Calculations on H at the Σ5 (210)[001] symmetric tilt grain boundary in fcc Al (solute coverage 1.12 atoms/nm²) with DFT-r2SCAN (remark: this method missed its lab check) yield a min. E<sub>seg</sub>, E(most stable segregation site) − E(most stable site in bulk Al) of -0.36 eV.